crystal	symmetry	theory	heat of formation [eV atom⁻¹]
orthorhombic Ru2YB2	Fddd, #70	GGA-PBE	-0.54